DFT results

We ran r²SCAN on La2RhGe (P2_1/m, monoclinic) and found that its interband contribution to ε_2 at 3 eV is 15 and its interband contribution to ε_2 at 5 eV is 8.0. When SrHgSn (P6_3mc, hexagonal) is calculated with r²SCAN, the interband contribution to ε_2 at 3 eV is 12 and the interband contribution to ε_2 at 5 eV is 4.7. We ran r²SCAN on PrAuSn (P6_3/mmc, hexagonal) and found that its interband contribution to ε_2 at 3 eV is 12 and its interband contribution to ε_2 at 5 eV is 9.2. We ran r²SCAN on Ca2Ni2Sn (C2/c) and found that its interband contribution to ε_2 at 3 eV is 9.3 and its interband contribution to ε_2 at 5 eV is 5.3. We ran r²SCAN on TaV3C2 (Imma) and found that its interband contribution to ε_2 at 3 eV is 15 and its interband contribution to ε_2 at 5 eV is 9.6. We ran r²SCAN on PtCuIn (P4/nmm) and found that its interband contribution to ε_2 at 3 eV is 8.9 and its interband contribution to ε_2 at 5 eV is 6.4. When CoNi3 (Pmm2) is calculated with r²SCAN, the interband contribution to ε_2 at 3 eV is 12 and the interband contribution to ε_2 at 5 eV is 3.9. We ran r²SCAN on Mg2Ir5SnB2 (P4/mbm, tetragonal) and found that its interband contribution to ε_2 at 0.5 eV is 46, its interband contribution to ε_2 at 0.75 eV is 36, its interband contribution to ε_2 at 1 eV is 17, its interband contribution to ε_2 at 1.25 eV is 18, its interband contribution to ε_2 at 1.5 eV is 15 and its interband contribution to ε_2 at 2 eV is 17. We ran r²SCAN on RbPdH3 (P6_3/mmc, hexagonal) and found that its interband contribution to ε_2 at 3 eV is 0.20 and its interband contribution to ε_2 at 5 eV is 1.6. We ran r²SCAN on MgZr2 (I4/mmm, tetragonal) and found that its interband contribution to ε_2 at 3 eV is 18 and its interband contribution to ε_2 at 5 eV is 7.8. When Sr2RhAgN (P4/mmm, tetragonal) is calculated with r²SCAN, the interband contribution to ε_2 at 0.5 eV is 4.6, the interband contribution to ε_2 at 0.75 eV is 2.7, the interband contribution to ε_2 at 1 eV is 6.0, the interband contribution to ε_2 at 1.25 eV is 14, the interband contribution to ε_2 at 1.5 eV is 19 and the interband contribution to ε_2 at 2 eV is 11. When YRh2B (P6_222, hexagonal) is calculated with r²SCAN, the interband contribution to ε_2 at 3 eV is 15 and the interband contribution to ε_2 at 5 eV is 7.5. We ran r²SCAN on Li7Pb2 (P-3m1, trigonal) and found that its interband contribution to ε_2 at 0.5 eV is 19, its interband contribution to ε_2 at 0.75 eV is 12, its interband contribution to ε_2 at 1 eV is 3.4, its interband contribution to ε_2 at 1.25 eV is 2.5, its interband contribution to ε_2 at 1.5 eV is 32 and its interband contribution to ε_2 at 2 eV is 11. When Rh3Cu2Sb (P-3m1, trigonal) is calculated with r²SCAN, the interband contribution to ε_2 at 3 eV is 14 and the interband contribution to ε_2 at 5 eV is 6.4. When Fe4Pd5Cu (P4/mmm, tetragonal) is calculated with r²SCAN, the interband contribution to ε_2 at 0.5 eV is 37, the interband contribution to ε_2 at 0.75 eV is 24, the interband contribution to ε_2 at 1 eV is 22, the interband contribution to ε_2 at 1.25 eV is 26, the interband contribution to ε_2 at 1.5 eV is 26 and the interband contribution to ε_2 at 2 eV is 22. When AuScSnTe3 (Cmcm, orthorhombic) is calculated with r²SCAN+rVV10, the interband contribution to ε_2 at 3 eV is 17 and the interband contribution to ε_2 at 5 eV is 7.0. When La3MgPt (C2/m, monoclinic) is calculated with r²SCAN, the interband contribution to ε_2 at 3 eV is 6.8 and the interband contribution to ε_2 at 5 eV is 6.2. We ran r²SCAN on Ca2Ag2In3 (C2/m, monoclinic) and found that its interband contribution to ε_2 at 3 eV is 8.5 and its interband contribution to ε_2 at 5 eV is 3.9. When Pd2IrTe6 (P-31m, trigonal) is calculated with r²SCAN+rVV10, the interband contribution to ε_2 at 0.5 eV is 66, the interband contribution to ε_2 at 0.75 eV is 49, the interband contribution to ε_2 at 1 eV is 39, the interband contribution to ε_2 at 1.25 eV is 33, the interband contribution to ε_2 at 1.5 eV is 25 and the interband contribution to ε_2 at 2 eV is 21. We ran r²SCAN on Ni9AlSb2 (P4/mmm) and found that its interband contribution to ε_2 at 3 eV is 8.9 and its interband contribution to ε_2 at 5 eV is 8.8. We ran r²SCAN on SrMgPt2Zn (I-4m2) and found that its interband contribution to ε_2 at 0.5 eV is 65, its interband contribution to ε_2 at 0.75 eV is 34, its interband contribution to ε_2 at 1 eV is 23, its interband contribution to ε_2 at 1.25 eV is 15, its interband contribution to ε_2 at 1.5 eV is 10 and its interband contribution to ε_2 at 2 eV is 17. We ran r²SCAN on Ba2Zn15Al2 (R-3m, rhombohedral) and found that its interband contribution to ε_2 at 3 eV is 13 and its interband contribution to ε_2 at 5 eV is 3.5. When Sr2Mg2Ga (C2/c, monoclinic) is calculated with r²SCAN, the interband contribution to ε_2 at 3 eV is 6.2 and the interband contribution to ε_2 at 5 eV is 2.7. When HfFeGe (I4/mmm) is calculated with r²SCAN, the interband contribution to ε_2 at 3 eV is 11 and the interband contribution to ε_2 at 5 eV is 9.5. When Mg2Pd3Zn6 (P-1, triclinic) is calculated with r²SCAN, the interband contribution to ε_2 at 3 eV is 11 and the interband contribution to ε_2 at 5 eV is 5.6. When BaCuZnGa (R3m, rhombohedral) is calculated with r²SCAN, the interband contribution to ε_2 at 3 eV is 7.7 and the interband contribution to ε_2 at 5 eV is 5.0. We ran r²SCAN on LuCu6O8 (Fm-3m, cubic) and found that its interband contribution to ε_2 at 3 eV is 4.3 and its interband contribution to ε_2 at 5 eV is 2.6. When Sc8As3SeS4 (R-3m, rhombohedral) is calculated with r²SCAN, the interband contribution to ε_2 at 3 eV is 6.2 and the interband contribution to ε_2 at 5 eV is 7.3. We ran r²SCAN on TaNb2Ru5 (Pbam, orthorhombic) and found that its interband contribution to ε_2 at 3 eV is 34 and its interband contribution to ε_2 at 5 eV is 16. We ran r²SCAN on TaNb14Ga (P4/mmm, tetragonal) and found that its interband contribution to ε_2 at 0.5 eV is 99, its interband contribution to ε_2 at 0.75 eV is 67, its interband contribution to ε_2 at 1 eV is 53, its interband contribution to ε_2 at 1.25 eV is 38, its interband contribution to ε_2 at 1.5 eV is 31 and its interband contribution to ε_2 at 2 eV is 20. We ran r²SCAN on BaCuSi2 (Pmmn, orthorhombic) and found that its interband contribution to ε_2 at 3 eV is 18 and its interband contribution to ε_2 at 5 eV is 6.7. We ran r²SCAN on Al (Pm-3n, cubic) and found that its interband contribution to ε_2 at 0.5 eV is 297, its interband contribution to ε_2 at 0.75 eV is 180, its interband contribution to ε_2 at 1 eV is 113, its interband contribution to ε_2 at 1.25 eV is 67, its interband contribution to ε_2 at 1.5 eV is 34 and its interband contribution to ε_2 at 2 eV is 16.